K3NaCr2Cl9 (P-3m1, #164)
functional: r2SCAN+U+rVV10
mean Cr spin magnetic moment including the spin polarization it induces: 3.5 μB

Ba2ScWO6 (R-3m, #166)
functional: r2SCAN+U
mean W spin magnetic moment including the spin polarization it induces: 1 μB

Na2Fe(HPO3)2 (Pnma, #62)
functional: r2SCAN+U
mean Fe spin magnetic moment including the spin polarization it induces: 4 μB

RbLuMnTe3 (Cmcm, #63)
functional: r2SCAN
mean Mn spin magnetic moment including the spin polarization it induces: 4.89 μB

ScCoP (Pnma, #62)
functional: r2SCAN
mean Co spin magnetic moment including the spin polarization it induces: 0.88 μB

SrRhSbO6 (P312, #149)
functional: r2SCAN
mean Rh spin magnetic moment including the spin polarization it induces: 2 μB

NiMn2SnO6 (P1, #1)
functional: r2SCAN+U
mean Ni spin magnetic moment including the spin polarization it induces: 2 μB

Cs2NaCuCl6 (Fm-3m)
functional: r2SCAN+rVV10
mean Cu spin magnetic moment including the spin polarization it induces: 2 μB

PbCrO3 (Pm-3m, #221)
functional: r2SCAN
mean Cr spin magnetic moment including the spin polarization it induces: 2 μB

ZnCoMnF6 (P-31c)
functional: r2SCAN+U
mean Co spin magnetic moment including the spin polarization it induces: 3 μB
mean Mn spin magnetic moment including the spin polarization it induces: 5 μB

Rb2FeCl2F2 (C2/m, #12)
functional: r2SCAN+U
mean Fe spin magnetic moment including the spin polarization it induces: 4 μB

Rb2BaAcF8 (I-4m2)
functional: r2SCAN
mean F spin magnetic moment including the spin polarization it induces: 0.13 μB

LiBa3Ir2O9 (P6_3/mmc, #194)
functional: r2SCAN
mean Ir spin magnetic moment including the spin polarization it induces: 2.11 μB

BiFeSbO6 (P312, #149)
functional: r2SCAN
mean Fe spin magnetic moment including the spin polarization it induces: 4.03 μB

TlSrMnCl6 (P-3, #147)
functional: r2SCAN+U+rVV10
mean Mn spin magnetic moment including the spin polarization it induces: 5 μB

Cr(Se2O5)(SeO4) (Cc, #9)
functional: r2SCAN
mean Cr spin magnetic moment including the spin polarization it induces: 2 μB

RbKTcBr6 (P-31c)
functional: r2SCAN+rVV10
mean Tc spin magnetic moment including the spin polarization it induces: 3 μB

CaMg14VO16 (Pmmm)
functional: r2SCAN
mean V spin magnetic moment including the spin polarization it induces: 2.96 μB

CsK2MnCl5 (I4/mcm, #140)
functional: r2SCAN+U+rVV10
mean Mn spin magnetic moment including the spin polarization it induces: 5 μB

HfV6Sn4 (R-3m, #166)
functional: r2SCAN
mean V spin magnetic moment including the spin polarization it induces: 0.77 μB

RbGd2AgS4 (Cmcm, #63)
functional: r2SCAN+rVV10
mean Gd spin magnetic moment including the spin polarization it induces: 7 μB

CsMo(SO4)2 (P-3, #147)
functional: r2SCAN+U
mean Mo spin magnetic moment including the spin polarization it induces: 3 μB

Cs2ZnCrS4 (Fddd, #70)
functional: r2SCAN+rVV10
mean Cr spin magnetic moment including the spin polarization it induces: 2 μB

Rh2Pd3Pt3 (Immm, #71)
functional: r2SCAN
mean Rh spin magnetic moment including the spin polarization it induces: 1.16 μB